We ran r2SCAN meta-GGA on hcp Ni (10-11) (P63/mmc, #194) (t_film = 3.7 Å) and found that its density of states within about 0.2 eV of the Fermi level is 1.328 states/eV per atom, its spin polarisation near the Fermi level is -79.75 % and its largest spin moment on one atom is 0.962 μB. When Ni2Si3 (P-4c2, #116) is calculated with DFT (PBEsol), the volume is 12.5 Å³ per atom. When GaInSc3N5 (010) (Imm2, #44) (t_film = 6.8 Å) is calculated with DFT (PBEsol), the calculated band gap is 0.87 eV. When substitutional magnesium on the copper site (Mg(Cu)) in Cu2GeS3 (Imm2, #44) (substitution level 1/10) is calculated with r2SCAN+rVV10, the substitution energy is -1.59 eV. We ran r2SCAN meta-GGA on Al4Ga2La (Cmmm, #65) and found that its density of states within about 0.2 eV of the Fermi level is 0.503 states/eV per atom. We ran r2SCAN meta-GGA on AgBa2O4 (I4/mmm, #139) and found that its energy of formation is -1.77 eV per atom. When a neutral copper monovacancy (V(Cu)) in Cu2LiCsBr4 (I222, #23) (32 atoms per supercell, pure elements as reference) is calculated with r2SCAN meta-GGA, the defect formation energy is 0.10 eV. When AuAg3In (R3m) is calculated with DFT (PBEsol) (remark: without LO-TO splitting), the top optical phonon is 166 cm⁻¹. We ran BEEF-vdW on Mo2V4SrBaO16 (C2/m, #12) and found that its net moment is 0.17 μB per atom. We ran rVV10 on a neutral sulfur monovacancy (v(S)) (next to 1 V and 2 W) in V2WNbS8 (Pmm2, #25) (supercell size: 24 atoms) and found that its density of states within about 0.4 eV of the Fermi level is 0.495 states/eV per atom, its spin polarisation near the Fermi level is -11.49 %, its net spin moment of the cell is 4.302 μB and its largest spin moment on one atom is 0.988 μB. We ran DD-RSH-CAM on BiTeO4 (P1, #1) and found that its calculated widest gap near the Fermi level is 4.468 eV and its calculated gap between filled and empty levels is 4.468 eV. We ran r2SCAN meta-GGA on Sn3In (0001) (P63/mmc, #194) (t_film = 8.2 Å) and found that its work function is 3.80 eV.